Computed values

## substitutional F at the O site in a-InGaZnO with In:Ga:Zn = 10:1:1, mean value over the sites
HISS results
remark: a learned potential made the glass; not checked against measurements; some sites trap no further electrons; some of its traps are shallow in r2SCAN, and may ionise in a larger cell
(+1/-1) level's depth below the conduction band minimum: -0.87 eV

## electron-induced loss of a singly charged chlorine cation from gas-phase InClBr2 leaving neutral InBr2 and 2 free electrons
r2SCAN-D4//ωB97X-D3(BJ) results
remark: not checked against measurements
thermochemical threshold at 0 K: 16.60 eV

## RuAl(110) with 6.0 chlorine atoms per square nanometre on the terrace, etch step *AlCl + *Cl → AlCl2(g) (the Al is an adatom, and takes Cl from the terrace), 1.00 nm² supercell
rev-vdW-DF2//r2SCAN+rVV10 results
remark: not checked against measurements; its electronic state is in doubt; r2SCAN+rVV10's magnetism here may be an artefact; the open-shell product is less sure
E_rxn to the isolated products: 3.61 eV
product desorption energy: 3.51 eV

## pristine W(110), reaction Mo(NtBu)2(NMe2)2 → Mo(NtBu)2(NMe2)* + NMe2* (Mo(NtBu)2(NMe2)2 = bis(tert-butylimido)bis(dimethylamido)molybdenum) at a full inhibitor layer of ethanol (bound by EtOH → C2H5O* + ½ H2; 6.7 per nm²), surface cell area 1.48 nm²
optB88-vdW//r2SCAN+rVV10 results
remark: not checked against measurements; a product has no bond to the surface, and might desorb; the inhibitors move aside, over an unknown barrier
reaction energy to the adsorbed products, relative to the separated reactants: 1.26 eV

## rutile TiO2 with 2 Al for Ti and 1 O vacancy in 16 formula units, lowest arrangement found, (101) film at 0% biaxial strain, space group Fmm2, the ideal rutile cell's axes, single domain at 0 K and fixed strain
r2SCAN+rVV10 with PBEsol's Born charges and ε∞ results
remark: this method missed its lab check; a very soft mode makes the permittivity uncertain normal to the film; functionals give different space groups; for one orientation of the dopants; the cell is polar, so this may be a frozen ferroelectric's response; undoped rutile TiO2 comes out much too soft
lowest principal static dielectric constant: 63.2
principal static dielectric constant ε2 (ε1 ≤ ε2 ≤ ε3): 128
highest principal value of the static permittivity tensor: 930

## monoclinic HfO2, Mg_Hf center, defects of charge -2 at 1×10²⁰ cm⁻³, no scattering by free electrons or holes, mean over crystal directions
HSE06 (partly with r2SCAN force constants) + T-matrix and Boltzmann transport results
remark: the same calculation in r2SCAN missed its lab check on dopants that give free carriers; the defect's scattering is probably a little low; the host's anharmonic force constants fit less well than usual
lattice thermal conductivity κL at 200 K: 16.2 W/(m K)
lattice thermal conductivity κL at 400 K: 8.40 W/(m K)
lattice thermal conductivity κL at 600 K: 5.86 W/(m K)

## cubic In2O3 (space group Ia-3) in which Ga replaces 1.56% of the In atoms (4.8×10²⁰ cm⁻³), uncharged dopants in a regular array, each next to 6 oxygen atoms, r2SCAN lattice as before doping, point symmetry -3 at the dopant, SOC ignored
LAK on r2SCAN geometries results
remark: not checked against measurements; another form is close in energy, and other methods may prefer it
number of free charge carriers in the host bands per impurity atom: 0.00

## HF2⁻ attack on an In(OH)2(H2O)-NHIn(OH)2(H2O) cluster representing InN with In–N bond rupture in aqueous medium, 3 additional explicit H₂O, etchant at 1 mol L⁻¹, path starting with binding of the new group at the metal center
LC-ωPBE-D3(BJ)/SMD//B3LYP-D4 results
remark: this method missed its lab check; includes the metal's uptake of water; the metal may hold too few waters; forms with a further bridge, which can be much lower, were left out
product-complex free energy at 25 °C, referenced to the free reactants: -44.7 kJ mol⁻¹

## strained Si(001)-2x1:H (+3.0% in-plane, negative for compression), neutral Sb atom on Si's site, 2.51 nm² supercell
RPBE//r2SCAN+rVV10 results
remark: r2SCAN+rVV10 missed its lab check
E_seg, 9th → 6th layer (negative if favorable): -0.03 eV
segregation energy from the ninth atomic layer to the top atomic layer, with that site's H gone to the gas as ½ H2 (negative if favourable): -1.23 eV

## gas-phase dissociative ionization e⁻ + CoCp(CO)(PH3) → CoCp(CO)⁺ + PH3 + 2 e⁻
ωB97M-V//ωB97X-D3(BJ) results
remark: not checked against measurements; the double hybrid and the other functionals disagree; a ground state's spin is unsure
thermochemical threshold at 0 K: 7.90 eV

## O vacancy in the vicinity of the a-Al2O3/a-ZrO2 interface, 4.2 Å from interface 1 in a-ZrO2, coordinated by 3 Zr
HSE06 results
remark: one site in one model; shallow levels aren't counted; a nearby site is lower; a lower state of another sort isn't counted; a lower structure may be missing
equilibrium charge state for EF = E_VBM of a-ZrO2: 2 e
stable defect charge for the Fermi level at the bottom of the conduction band of amorphous ZrO2: -2 e

## gaseous AlMe2(OH2)⁺, singlet, cation of: aquadimethylaluminium
ωB97X-D3(BJ) results
center-to-ligand Al-C separation: 1.915 angstrom
Al–O separation: 1.911 angstrom
C–Al–C valence angle: 148 degrees
angle subtended at Al by C and O: 106 degrees